Calculated properties

Within WC, NaBiRu₂O₆ [R3, #146] (remark: doubtful: it includes the strain energy of another functional's geometry) is found to have a relative total energy (P4mm phase taken as zero) of -45.43 meV/atom.